DFT results

crystal & symmetry & system & functional & remark & result \\
\hline
chloranil (C$_6$Cl$_4$O$_2$) & - & (001)-plane biaxial strain: +1.5%, cell clamped out of plane & DSH & - & calculated smallest direct gap 4.531 eV \\
TaCrW2C3 & R3m & at 6 GPa & DFT-PBEsol & - & DOS within ~0.2 eV of E$_F$ 0.531 states/eV per atom \\
Sr-Hg-Bi compound SrHg$_5$Bi$_4$ & #164 & - & DFT-PBEsol & - & mean atomic volume 30 Å³ per atom \\
Pd-Au-Cu compound Pd$_5$AuCu$_8$ & #38 & - & DFT-PBEsol & doubtful: it relaxed to a cell whose proportions differ from the given one's by over 8% & DOS within ~0.4 eV of E$_F$ 0.443 states/eV per atom \\